Calculated properties

A Zn atom (neighbours O at 1.84, 1.93 and 1.95 Å; nearest metal In at 3.05 Å; 2.24 Å from the defect) at an O vacancy (charge +2; the missing O was bonded to 2 In, 1 Ga and 1 Zn; nearest metals Zn at 2.2 Å, In at 2.5 Å, In at 2.6 Å, Ga at 3.0 Å and Ga at 3.3 Å) in InGaZnO4 (amorphous, low density, 5.53 g/cm³) was studied in LAK ΔSCF on r2SCAN geometries (remark: not checked against measurements; a learned potential made the glass; includes a lasting rearrangement of the glass; without the cell's charged background, about 0.2 eV higher per unit of positive charge), where its Zn 2p binding energy relative to the average for zinc in the defect-free film equals 0.98 eV.